Simulation summary

BaAc<sub>2</sub>MnS<sub>5</sub> (I4/mcm) by r2SCAN+rVV10 → ⟨μ<sub>spin</sub>(Mn)⟩ including induced moments 5 Bohr magnetons
Zr<sub>2</sub>PtGa<sub>3</sub> (Fmmm) by r2SCAN meta-GGA → Fermi-level density of states 0.39 per eV per atom